DFT results

amorphous In-Ga-Zn oxide (In:Ga:Zn = 2:1:3), O atom (neighbours Zn at 1.89 Å (which has 4 O), Zn at 1.96 Å (5 O), Zn at 2.09 Å (5 O), In at 2.12 Å (4 O); 2.89 Å from the defect) at interstitial H (charge -1; as H on metal; nearest metals In at 1.8 Å, Zn at 2.4 Å, Zn at 2.5 Å, In at 2.8 Å and Zn at 3.0 Å) by r²SCAN ΔSCF (remark: not checked against measurements; a learned potential made the glass; usually not the lowest form at this charge; without the cell's charged background, about 0.2 eV higher per unit of positive charge) => O 1s core-level binding energy shift relative to the O average in the defect-free film 0.05 eV